Calculated properties

## Sc3ZrIr4 intermetallic (#166)
r2SCAN meta-GGA results
Sc 3d PDOS at EF (states/eV/Sc atom): 0.24
Zr 4d PDOS at EF (states/eV/Zr atom): 0.38
Ir 5d PDOS at EF (states/eV/Ir atom): 0.47

## Co2PtSn4 intermetallic (#166)
r2SCAN meta-GGA results
Co 3d PDOS at EF (states/eV/Co atom): 1.01
Pt 5d PDOS at EF (states/eV/Pt atom): 0.26
Sn 5s PDOS at EF (states/eV/Sn atom): 0.047
Sn 5p PDOS at EF (states/eV/Sn atom): 0.24

## Ca2AlGe2 (calcium aluminum germanide) (#127)
r2SCAN meta-GGA results
Ca 3d PDOS at EF (states/eV/Ca atom): 0.41
Al 3p PDOS at EF (states/eV/Al atom): 0.28
Ge 4s PDOS at EF (states/eV/Ge atom): 0.029
Ge 4p PDOS at EF (states/eV/Ge atom): 0.34

## Rb2Cu2ZrSe4 (rubidium copper zirconium selenide) (#12)
r2SCAN+rVV10 results
Cu 3d PDOS at EF (states/eV/Cu atom): 0.067
Zr 4d PDOS at EF (states/eV/Zr atom): 0.15
Se 4p PDOS at EF (states/eV/Se atom): 0.055

## SrAgSi (strontium silver silicide) (#119)
r2SCAN meta-GGA results
Sr 4d PDOS at EF (states/eV/Sr atom): 0.85
Ag 4d PDOS at EF (states/eV/Ag atom): 0.061
Si 3p PDOS at EF (states/eV/Si atom): 0.81

## CaIrGe2Si (I4mm)
r2SCAN meta-GGA results
Ca 3d PDOS at EF (states/eV/Ca atom): 0.19
Ir 5d PDOS at EF (states/eV/Ir atom): 0.36
Ge 4s PDOS at EF (states/eV/Ge atom): 0.052
Ge 4p PDOS at EF (states/eV/Ge atom): 0.21
Si 3p PDOS at EF (states/eV/Si atom): 0.41

## Zr2CuAl3 intermetallic (#166)
r2SCAN meta-GGA results
Zr 4d PDOS at EF (states/eV/Zr atom): 1.05
Cu 3d PDOS at EF (states/eV/Cu atom): 0.12
Al 3p PDOS at EF (states/eV/Al atom): 0.19

## YNb2Ge2 (I4/mmm)
r2SCAN meta-GGA results
Y 4d PDOS at EF (states/eV/Y atom): 0.53
Nb 4d PDOS at EF (states/eV/Nb atom): 0.42
Ge 4s PDOS at EF (states/eV/Ge atom): 0.003
Ge 4p PDOS at EF (states/eV/Ge atom): 0.056

## Sr3GaIrO7 (strontium gallium iridium oxide) (#8)
r2SCAN meta-GGA results
Sr 4d PDOS at EF (states/eV/Sr atom): 0.038
Ga 4s PDOS at EF (states/eV/Ga atom): 0.001
Ga 4p PDOS at EF (states/eV/Ga atom): 0.002
Ir 5d PDOS at EF (states/eV/Ir atom): 1.49
O 2p PDOS at EF (states/eV/O atom): 0.24

## Zr2InSb3 (zirconium indium antimonide) (#115)
r2SCAN meta-GGA results
Zr 4d PDOS at EF (states/eV/Zr atom): 0.54
In 5s PDOS at EF (states/eV/In atom): 0.044
In 5p PDOS at EF (states/eV/In atom): 0.26
Sb 5s PDOS at EF (states/eV/Sb atom): 0.013
Sb 5p PDOS at EF (states/eV/Sb atom): 0.20

## Rb3Ag2CdCl9 (P-3m1)
r2SCAN+rVV10 results
Ag 4d PDOS at EF (states/eV/Ag atom): 0.56
Cd 4d PDOS at EF (states/eV/Cd atom): 0.023
Cl 3p PDOS at EF (states/eV/Cl atom): 0.22

## SnTe (tin telluride) (#194)
r2SCAN+rVV10 results
Sn 5s PDOS at EF (states/eV/Sn atom): 0.028
Sn 5p PDOS at EF (states/eV/Sn atom): 0.18
Te 5s PDOS at EF (states/eV/Te atom): 0.025
Te 5p PDOS at EF (states/eV/Te atom): 0.061

## Ca2Ir3CuSn4 (P-4m2)
r2SCAN meta-GGA results
Ca 3d PDOS at EF (states/eV/Ca atom): 0.43
Ir 5d PDOS at EF (states/eV/Ir atom): 0.65
Cu 3d PDOS at EF (states/eV/Cu atom): 0.11
Sn 5s PDOS at EF (states/eV/Sn atom): 0.050
Sn 5p PDOS at EF (states/eV/Sn atom): 0.46

## Cu2HfAl intermetallic (#194)
r2SCAN meta-GGA results
Cu 3d PDOS at EF (states/eV/Cu atom): 0.088
Hf 5d PDOS at EF (states/eV/Hf atom): 0.65
Al 3p PDOS at EF (states/eV/Al atom): 0.29

## Hf2CoAs2 (hafnium cobalt arsenide) (#194)
r2SCAN meta-GGA results
Hf 5d PDOS at EF (states/eV/Hf atom): 0.33
Co 3d PDOS at EF (states/eV/Co atom): 0.41
As 4s PDOS at EF (states/eV/As atom): 0.013
As 4p PDOS at EF (states/eV/As atom): 0.056

## LaMg2Sb2 (lanthanum magnesium antimonide) (#164)
r2SCAN+rVV10 results
La 5d PDOS at EF (states/eV/La atom): 1.27
La 4f PDOS at EF (states/eV/La atom): 0.18
Sb 5s PDOS at EF (states/eV/Sb atom): 0.011
Sb 5p PDOS at EF (states/eV/Sb atom): 0.097

## Mn3Rh5 intermetallic (#38)
r2SCAN meta-GGA results
Mn 3d PDOS at EF (states/eV/Mn atom): 0.60
Rh 4d PDOS at EF (states/eV/Rh atom): 1.33

## Tl3Pu2O7 (thallium plutonium oxide) (#65)
r2SCAN+rVV10 results
Tl 6s PDOS at EF (states/eV/Tl atom): 0.005
Tl 6p PDOS at EF (states/eV/Tl atom): 0.007
Pu 6d PDOS at EF (states/eV/Pu atom): 0.028
Pu 5f PDOS at EF (states/eV/Pu atom): 1.21
O 2p PDOS at EF (states/eV/O atom): 0.14

## Mg2AuBi intermetallic (#123)
r2SCAN meta-GGA results
Au 5d PDOS at EF (states/eV/Au atom): 0.038
Bi 6s PDOS at EF (states/eV/Bi atom): 0.023
Bi 6p PDOS at EF (states/eV/Bi atom): 0.45

## ZrRu4Sn3 (I4/mmm)
r2SCAN meta-GGA results
Zr 4d PDOS at EF (states/eV/Zr atom): 0.11
Ru 4d PDOS at EF (states/eV/Ru atom): 0.35
Sn 5s PDOS at EF (states/eV/Sn atom): 0.033
Sn 5p PDOS at EF (states/eV/Sn atom): 0.050

## Y7Ni2Se2 (yttrium nickel selenide) (#44)
r2SCAN meta-GGA results
Y 4d PDOS at EF (states/eV/Y atom): 0.77
Ni 3d PDOS at EF (states/eV/Ni atom): 0.29
Se 4p PDOS at EF (states/eV/Se atom): 0.049

## TaGe2 (tantalum germanide) (#139)
r2SCAN meta-GGA results
Ta 5d PDOS at EF (states/eV/Ta atom): 0.48
Ge 4s PDOS at EF (states/eV/Ge atom): 0.018
Ge 4p PDOS at EF (states/eV/Ge atom): 0.11

## Zr7Sn intermetallic (#225)
r2SCAN meta-GGA results
Zr 4d PDOS at EF (states/eV/Zr atom): 1.29
Sn 5s PDOS at EF (states/eV/Sn atom): 0.012
Sn 5p PDOS at EF (states/eV/Sn atom): 0.18

## PrRuGe (praseodymium ruthenium germanide) (#129)
r2SCAN meta-GGA results
Pr 5d PDOS at EF (states/eV/Pr atom): 1.02
Ru 4d PDOS at EF (states/eV/Ru atom): 0.67
Ge 4s PDOS at EF (states/eV/Ge atom): 0.010
Ge 4p PDOS at EF (states/eV/Ge atom): 0.34

## MnAlGe (manganese aluminum germanide) (#62)
r2SCAN meta-GGA results
Mn 3d PDOS at EF (states/eV/Mn atom): 0.62
Al 3p PDOS at EF (states/eV/Al atom): 0.17
Ge 4s PDOS at EF (states/eV/Ge atom): 0.042
Ge 4p PDOS at EF (states/eV/Ge atom): 0.16

## Sr2RhPdZn intermetallic (#44)
r2SCAN meta-GGA results
Sr 4d PDOS at EF (states/eV/Sr atom): 0.30
Rh 4d PDOS at EF (states/eV/Rh atom): 0.35
Pd 4d PDOS at EF (states/eV/Pd atom): 0.099
Zn 3d PDOS at EF (states/eV/Zn atom): 0.009

## BaY2In2 intermetallic (#127)
r2SCAN meta-GGA results
Ba 5d PDOS at EF (states/eV/Ba atom): 0.64
Y 4d PDOS at EF (states/eV/Y atom): 0.98
In 5s PDOS at EF (states/eV/In atom): 0.046
In 5p PDOS at EF (states/eV/In atom): 0.48

## Ca2MgPd3Al4 intermetallic (#115)
r2SCAN meta-GGA results
Ca 3d PDOS at EF (states/eV/Ca atom): 0.47
Pd 4d PDOS at EF (states/eV/Pd atom): 0.21
Al 3p PDOS at EF (states/eV/Al atom): 0.66

## Heusler Pd2HfSn (#225)
r2SCAN meta-GGA results
Pd 4d PDOS at EF (states/eV/Pd atom): 0.20
Hf 5d PDOS at EF (states/eV/Hf atom): 0.71
Sn 5s PDOS at EF (states/eV/Sn atom): 0.023
Sn 5p PDOS at EF (states/eV/Sn atom): 0.23

## Mn6FeRu intermetallic (#65)
r2SCAN meta-GGA results
Mn 3d PDOS at EF (states/eV/Mn atom): 0.28
Fe 3d PDOS at EF (states/eV/Fe atom): 0.29
Ru 4d PDOS at EF (states/eV/Ru atom): 0.19

## Ag4GaAl7 intermetallic (#164)
r2SCAN meta-GGA results
Ag 4d PDOS at EF (states/eV/Ag atom): 0.059
Ga 4s PDOS at EF (states/eV/Ga atom): 0.097
Ga 4p PDOS at EF (states/eV/Ga atom): 0.30
Al 3p PDOS at EF (states/eV/Al atom): 0.21

## Sc2Fe9Ga8 intermetallic (#166)
r2SCAN meta-GGA results
Sc 3d PDOS at EF (states/eV/Sc atom): 0.44
Fe 3d PDOS at EF (states/eV/Fe atom): 0.52
Ga 4s PDOS at EF (states/eV/Ga atom): 0.019
Ga 4p PDOS at EF (states/eV/Ga atom): 0.17